Simulation summary

## HfNbCSi (space group R3m, no. 160)
r2SCAN results
density of states within about 0.2 eV of the Fermi level: 0.721 states/eV per atom
mean Fermi velocity: 3.365 10⁵ m/s

## Pt3Zn3AlPb (space group Amm2, no. 38)
LDA results
density of states within about 0.2 eV of the Fermi level: 0.290 states/eV per atom